When *CHCCCHCO → *CHCCCHC + *O over Ir(100) is calculated with harmonic transition-state theory on r2SCAN+rVV10//rev-vdW-DF2 (remark: the same calculation in rev-vdW-DF2 missed its lab check on barriers), the log10 of the forward rate constant in s⁻¹ (200 °C) is 2.4, the log10 of the forward rate constant in s⁻¹ (300 °C) is 4.1, the log10 of the forward rate constant in s⁻¹ (400 °C) is 5.3 and the log10 of the backward rate constant in s⁻¹ (300 °C, per site at unit coverages) is 6.2.